Calculated properties

Q: What does ωB97X-D3(BJ) give for gaseous RuOF3⁻ (singlet, anion of: trifluorooxoruthenium) (remark: a ground state's spin is unsure)?
A: The Hirshfeld charge of the ruthenium atom is 0.59 e, the Hirshfeld charge of the oxygen atom is -0.40 e and the Hirshfeld net atomic charge on each fluorine is -0.40 e.

Q: What does scalar-relativistic LDA give for an isolated pair of neutral Ni and Se atoms (lowest electronic state found, classical scattering by the repulsive part of the potential, by centre-of-mass energy) (remark: not checked against measurements)?
A: The momentum-transport cross section for collisions at 100 eV is 3.53 Å², the momentum-transport cross section for collisions at 300 eV is 2.29 Å², the momentum-transport cross section for collisions at 1000 eV is 1.27 Å² and the momentum-transport cross section for collisions at 3000 eV is 0.644 Å².

Q: What does DFT-r2SCAN give for a substitutional chlorine impurity (Cl_O) in amorphous In-Ga-Zn-O of composition In:Ga:Zn = 2:1:1 (O site, d(In–O) = 2.02, 2.06, 2.12 Å in the defect-free cell, EF = E_CBM, chemical potentials from ½Cl2 and ½O2) (remark: a learned potential made the glass; not checked against measurements; one site in one model)?
A: The formation energy of the defect in the +1 charge state is 1.66 eV.

Q: What does r²SCAN+rVV10 on rescaled rev-vdW-DF2 geometries give for In in place of one Mo atom 1.5 Å below the Si-terminated Mo3Si(110) surface (In relaxes off the site) (remark: the same calculation in rev-vdW-DF2 missed its lab check on pure metals)?
A: The ΔE_sub (In from InH3(g) − 3/2 H2(g), Mo to Mo(s)) is -0.68 eV and the segregation energy E_seg with respect to the same type of site at a depth of 4.1 Å (negative if this site is favoured) is -1.50 eV.

Task: estimate the r²SCAN+rVV10 result for a free-standing (100) film of 5 cation layers cut from antipolar orthorhombic (Pbca) ZrO2 (indexed on a 10.1 × 5.3 × 5.1 Å cell, bare) (remark: not checked against measurements; it may have no barrier to the lower form; only metastable).
Answer: average bond length d_avg of O coordinated to 2 metal atoms at the surface with lower E_vac 2.05 Å, average Bader charge QB of oxygen with 2 neighbouring cations at the face where the vacuum level is lower -1.27 e, average bond length d_avg of O coordinated to 3 metal atoms at the surface with lower E_vac 2.09 Å, average Bader charge QB of oxygen with 3 neighbouring cations at the face where the vacuum level is lower -1.31 e, average bond length d_avg of O coordinated to 4 metal atoms at the surface with lower E_vac 2.26 Å and average Bader charge QB of oxygen with 4 neighbouring cations at the face where the vacuum level is lower -1.37 e

Task: estimate the rev-vdW-DF2 result for WOCl adsorbed on Si-terminated tetragonal WSi2(112) (remark: this method missed its lab check).
Answer: adsorption energy E_ads (negative = bound) -6.11 eV and E_f (vs. W(s), HCl(g), H2O(g), H2(g)) -2.04 eV

Task: estimate the HISS result for an N dangling bond (backed by two Si) with added H near the interface of SiO2 on Si3N4 (depth in a-Si3N4 = 5.1 Å, relative to interface 1) (remark: one site in one model; shallow levels aren't counted; a lower structure may be missing).
Answer: stable charge q between the valence and conduction band edges of a-Si3N4 0.00 e

Task: estimate the DFT-PBEsol result for vacancy-assisted diffusion of substitutional Cu on Rh sites in face-centered cubic Rh (path: the lowest for long-range travel) (remark: a rival form or path lies close; this method missed its lab check).
Answer: Em(ΔV/V0 = -1.5%, hydrostatic strain) 1.806 eV, Em(ΔV/V0 = +1.5%, hydrostatic strain) 1.700 eV, lowest migration barrier over all orientations under -2% biaxial strain in the (111) plane 1.835 eV, lowest migration barrier over all orientations under +2% biaxial strain in the (111) plane 1.614 eV, lowest migration barrier over all orientations with uniaxial stress along [100] giving -1% strain 1.715 eV and lowest migration barrier over all orientations with uniaxial stress along [100] giving +1% strain 1.640 eV

Q: What does RPBE//rev-vdW-DF2 give for the dissociation of adsorbed Ta(NH2)Cl to adsorbed TaCl and NH2 on N-terminated ε-TaN(10-11) (remark: this method puts whole depositions too far uphill)?
A: The ΔE_rxn (species adsorbed separately) is -0.06 eV.

Q: What does ωB97M-V//ωB97X-D3(BJ) give for the gas-phase dissociation PbH4⁻ → PbH3 + H⁻ (remark: not checked against measurements; the ion is at best metastable)?
A: The dissociation energy at 0 K is 1.95 eV.

Task: estimate the binary-encounter-Bethe (BEB) theory on Hartree-Fock orbitals with an ωB97M-V threshold result for gaseous Si(NH2)(OMe)3 (name: aminotrimethoxysilane) (remark: not checked against measurements).
Answer: peak total electron-impact ionisation cross-section 17.4 Å² and energy of the electron-impact ionisation cross-section maximum 86 eV

Task: estimate the RPBE//rev-vdW-DF2 result for Al(acac)I2* → Al(acac)I* + I* on the Al/Sc-terminated Al3Sc(111) surface (acac: acetylacetonate).
Answer: transition-state energy relative to the adsorbed reactant 0.15 eV and ETS relative to the gas-phase reactant 0.09 eV